DFT results

At the PET-MAD-S 1.6 (machine-learned potential) level, Tl6TaNbSe8 (space group P-43m) shows a modulus of rigidity (Hill average) of 5.98 GPa, a Hill Young's modulus E_H of 16.45 GPa, a frequency of the highest optical mode at Γ in the computed cell of 308.6 1/cm, an enthalpy of mixing ΔH_mix from the I4̄3m end members Tl₃NbSe₄ and Tl₃TaSe₄ of -0.035 meV per atom, a polycrystalline Poisson's ratio ν (Hill average) of 0.376 and a longitudinal sound speed in the polycrystalline material of 2.077 km/s. At the PBE+D3(BJ) level, ordered Ga₀.₅Al₀.₅P (space group R3m) shows a modulus of rigidity (Hill average) of 50.69 GPa, a Hill Young's modulus E_H of 127.2 GPa, an elastic stiffness constant C11 of 164.9 GPa, an elastic stiffness constant C12 of 52.44 GPa, an elastic stiffness constant C13 of 43.55 GPa and an elastic stiffness constant C33 of 169.4 GPa. According to PET-OMat-S+D3(BJ) (machine-learned potential), Ag₂AlInCl₈ (space group P1̄) has a modulus of rigidity (Hill average) of 8.42 GPa, a Hill Young's modulus E_H of 22.09 GPa, a frequency of the highest optical mode at Γ in the computed cell of 395.4 1/cm, an enthalpy of mixing ΔH_mix from the C2/m end members AgAlCl₄ and AgInCl₄ of 2.265 meV per atom and a polycrystalline Poisson's ratio ν (Hill average) of 0.312. At the PET-MAD-S 1.6 (machine-learned potential) level, In₃GaAl₂P₂As₄ (space group P1) shows a modulus of rigidity (Hill average) of 34.68 GPa, a Hill Young's modulus E_H of 88.11 GPa, a frequency of the highest optical mode at Γ in the computed cell of 388.9 1/cm and an enthalpy of mixing ΔH_mix from the Cm end members In₂AlPAs₂ and Ga₂AlPAs₂ of 5.906 meV per atom. At the r2SCAN meta-GGA level, Cs₃TaO₈ (space group I4̄2m) shows a modulus of rigidity (Hill average) of 12.23 GPa, a Hill Young's modulus E_H of 32.39 GPa, an elastic stiffness constant C11 of 65.24 GPa, an elastic stiffness constant C12 of 22.79 GPa, an elastic stiffness constant C13 of 15.91 GPa and an elastic stiffness constant C33 of 43.83 GPa. At the PBE+D3(BJ) level, ordered GaAs₀.₂₅P₀.₇₅ (space group P4̄3m) shows a modulus of rigidity (Hill average) of 47.95 GPa, a Hill Young's modulus E_H of 120.3 GPa, a frequency of the highest optical mode at Γ in the computed cell of 360.4 1/cm, an enthalpy of mixing ΔH_mix from the F4̄3m end members GaAs and GaP of 5.739 meV per atom, a polycrystalline Poisson's ratio ν (Hill average) of 0.255 and a theoretical Vickers hardness (H_v, empirical model) of 7.240 GPa. According to MACE-MPA-0 (machine-learned potential), MgCdZn₂O₄ (space group Cm) has a modulus of rigidity (Hill average) of 31.70 GPa and a Hill Young's modulus E_H of 86.51 GPa. At the PET-OMat-S+D3(BJ) (machine-learned potential) level, ordered Cd₀.₈Hg₀.₂S (space group R3m) shows a modulus of rigidity (Hill average) of 16.53 GPa, a Hill Young's modulus E_H of 45.27 GPa, an elastic stiffness constant C11 of 85.65 GPa, an elastic stiffness constant C12 of 46.26 GPa, an elastic stiffness constant C13 of 41.03 GPa and an elastic stiffness constant C33 of 91.09 GPa.